DFT results

1. Ca3Ni7Ga2 (No. 166): r²SCAN volume 15.0 Å³ per atom
2. Zr3RhIr2Ga3 (No. 189): r²SCAN volume 17.1 Å³ per atom
3. CaY2AlO (No. 123): r²SCAN volume 21.2 Å³ per atom
4. Ni2PtIn (No. 119): r²SCAN volume 14.0 Å³ per atom